Calculated properties

| Crystal | System | Theory | Remark | Thermodynamic charge transition level ε(0/-1) above the valence-band maximum of bixbyite In<sub>2</sub>O<sub>3</sub> [eV] |
|---|---|---|---|---|
| substitutional Cu at the In site with added H near the interface between amorphous Al<sub>2</sub>O<sub>3</sub> and bixbyite In<sub>2</sub>O<sub>3</sub>(001) | depth into In<sub>2</sub>O<sub>3</sub> (bixbyite) from interface 1: 3.7 Å | HISS | one site in one model; one charge is only metastable; the same calculation in HSE06 missed its lab check | 3.95 |